First-principles data

* pyridine adsorbed on bare bixbyite In2O3(111), molecular adsorption, coverage 0.56 nm⁻²: HSE06-D3//r2SCAN+rVV10 adsorption energy (negative if bound) -1.39 eV